First-principles data

Ba2Cu4Zn5 (space group C2/m), (100) surface, 15.3 Å film / PBEsol / theoretical E_gap 0.00 eV
Hf5Se7Te3 (space group P3m1), neutral Te vacancy (site 3 of 3), 45-atom cell / HISS / DOS within ~0.4 eV of EF 0.236 states/eV per atom